Computed values

BiSbI6 (R3, No. 146) by MACE-MPA-0+D3(BJ) (machine-learned potential) (remark: without LO-TO splitting) → highest zone-center phonon frequency 159 cm⁻¹
Tc (Fm-3m), (001) surface, 3.9 Å film by PBE+rVV10L (remark: doubtful: it includes the strain energy of another functional's geometry) → surface energy 3.21 J/m²
CdZnO2 (Cm, No. 8), neutral Zn vacancy (V_Zn), (10-10) biaxial strain ε = +3% (indexed on the ordered crystal's axes), 36 atoms per cell by PBE → mean outward shift of the defect site's first shell of neighbours 0.451 Å, largest shift of a host atom 0.492 Å
ZrTiAs2Br2 (P2/m, No. 10) by PBE+D3(BJ) → mean spacing of the layers 6.116 Å
ScGaN2 (P3m1), (11-20) surface, 5.1 Å film by PBEsol → ionization potential 4.46 eV
TiPt3, (111) thin film, around 9 angstroms thick, outermost platinum swapped out for palladium by rVV10 → calculated band gap 0.00 eV
FeSb (P63/mmc), (10-10) surface, 10.3 Å film by PBE → work function 4.39 eV
SnPtS2Se2 (C2/m, No. 12), 2D form, 2 ML by HSE06@PBE → calculated smallest direct gap 1.479 eV